First-principles data

Ba3AsPO2Se6 (P3m1) was studied in HSE06 (remark: doubtful: the cell and its end members may not have kept one structure), where its energy relative to the composition-weighted average of Ba₃P₂O₂Se₆ and Ba₃As₂O₂Se₆ in their P-3m1 forms equals 1.534 meV atom⁻¹.